Simulation summary

We ran hybrid DFT (HSE06) on GaHf$_4$S$_8$ in #216 (using the Ti$_4$GaS$_8$ cell parameters) and found that its calculated band gap is 0.00 eV.
When HfPtTe$_4$ in #12 is calculated with HSEsol, the calculated band gap is 0.00 eV.
We ran hybrid DFT (HSE06) on AgAl4 in R-3m (-1.2% uniaxial strain along [1-100]) and found that its calculated band gap is 0.00 eV.
When NaAg3TiTe4 in P-43m is calculated with hybrid DFT (HSE06), the calculated band gap is 1.87 eV.
When CPb$_6$Si$_3$ in #119 is calculated with hybrid DFT (HSE06), the calculated band gap is 0.00 eV.
When C$_4$S$_6$ in #14 (-1% biaxial strain parallel to (010)) is calculated with HSE06+D3, the calculated band gap is 2.54 eV.
We ran DFT-LDA on Al3BN3Sb in Amm2 and found that its calculated band gap is 0.00 eV.
When Pb$_5$S$_2$Se$_2$Te in #12 (uniaxial strain ε = -0.75% along [010]) is calculated with evGW0@r²SCAN, the calculated band gap is 0.75 eV.